DFT results

| formula | space group | system | functional | remark | result | measured |
|---|---|---|---|---|---|---|
| orthorhombic FeCoMn | Pnma, orthorhombic | - | optB86b-vdW | - | electronic density of states near the Fermi level (within about 0.4 eV) 1.264 states/eV per atom | - |
| tetragonal Sn$_3$SiO$_8$ | I-42m, tetragonal | - | HSE06 | - | theoretical minimum direct band gap 3.273 eV; hole conductivity effective mass (directional harmonic mean) 1.066 mₑ | - |
| Ca5Se4Te | I4/m | - | TASK | - | theoretical E$_{gap}$ 3.26 eV | - |
| Cd3Mg2S4Se | Imm2 | - | PET-MAD-S 1.6 (machine-learned potential) | - | average volume per atom 19.8 Å³/atom | - |
| hexagonal NbC$_2$ | P6/mmm, hexagonal | using the NbB$_2$ cell parameters | MS-B86bl | - | electronic density of states near the Fermi level (within about 0.2 eV) 0.498 states/eV per atom; average Fermi velocity 7.752 10⁵ m/s | - |
| hafnon (HfSiO$_4$) | - | -1% biaxial strain parallel to (001) | HSE06 | - | theoretical minimum direct band gap 7.775 eV; E$_{strain}$ 3.180 meV per atom; average in-plane stress (tensile positive) -4.505 GPa | - |
| hexagonal RuSi | P6$_3$/mmc, hexagonal | - | TM | - | average volume per atom 14.0 Å³/atom | - |
| rhombohedral Fe$_5$Co$_2$Ni | R3m, rhombohedral | +1.2% biaxial strain parallel to (0001) | r2SCAN | - | ε$_{zz}$ (z normal to the (0001) plane) -0.631 % | - |
| orthorhombic MnPd$_3$Au$_4$ | Immm, orthorhombic | - | BEEF-vdW | - | electronic density of states near the Fermi level (within about 0.2 eV) 0.357 states/eV per atom; electron spin polarization in an energy window around E$_F$ -27.92 %; highest spin moment of any atom 4.077 μ_B | - |
| trigonal Ni$_2$CuIn$_2$ | P-3m1, trigonal | - | HSE06 | doubtful: it includes the strain energy of another functional's geometry | formation energy -0.09 eV atom⁻¹ | - |
| tetragonal PbZnO$_2$ | P4mm, tetragonal | - | rev-vdW-DF2 | - | average volume per atom 17.7 Å³/atom | - |
| trigonal LaCrN$_2$ | P3$_1$21, trigonal | - | MACE-MPA-0 (machine-learned potential) | - | min. optical phonon freq. at Γ (imag. as negative) 85.75 cm⁻¹ | - |
| rock-salt NaCl | - | - | HSE06@PBE | - | theoretical E$_{gap}$ 6.49 eV | band gap 8.6 eV (NaCl structure) |
| trigonal RuAgF$_6$ | P-31c, trigonal | under 10 GPa | B1WC | - | theoretical E$_{gap}$ 1.76 eV | - |
| C6H4N2Se | P21/c | at 3 GPa | LDA | doubtful | average electron effective mass 2.46 mₑ | - |
| tetragonal TiFe$_3$Al$_2$ | P4/mmm, tetragonal | (001) in-plane biaxial strain of -3.6%, no out-of-plane cell relaxation | MS2 | - | electronic density of states near the Fermi level (within about 0.2 eV) 0.429 states/eV per atom; electron spin polarization in an energy window around E$_F$ -48.18 %; highest spin moment of any atom 1.031 μ_B; E$_{strain}$ 46.83 meV per atom; average in-plane stress (tensile positive) -18.37 GPa | - |